RuSi (Pm-3m) / RPBE / lattice constant a 2.948 Å; vs experiment: a = 2.909 Å (CsCl type)
clean Si(001)-(2×1) apart from the reaction site, reaction Br* + H* → HBr(g) (recombinative desorption) at the two atoms of one dimer (Si-Br and Si-H), 2.36 nm² cell / RPBE//r2SCAN+rVV10 (remark: r2SCAN+rVV10 missed its lab check on barriers; a lower path may exist; no saddle was found) / activation barrier 2.36 eV
AlH(CH₃)F* → AlH(CH₃)* + F* on Al/Ir-terminated IrAl(110) / rev-vdW-DF2 (remark: the saddle has no imaginary mode on a rigid slab) / Al-F distance in the transition state (breaking bond) 3.26 Å / net Bader charge on the adsorbate in the transition state 0.19 e / zero-point correction to the forward barrier -0.02 eV
Ti adatom on free-standing single-layer 1H-MoS₂ under 2% biaxial tensile strain, with one S vacancy in the top face and one in the bottom face as close as possible / r2SCAN+rVV10 (remark: this method missed its lab check) / binding energy (at its deepest site, against the free atom, positive if bound) 5.10 eV / energy relative to the free atom (at the transition state for passing through) -2.32 eV / energy relative to bulk Ti (at its deepest site) -0.22 eV / energy relative to bulk Ti (at the transition state for passing through) 2.56 eV / energy relative to an adatom on the pristine sheet (at its deepest site) -2.48 eV / energy relative to an adatom on the pristine sheet (at the transition state for passing through) 0.30 eV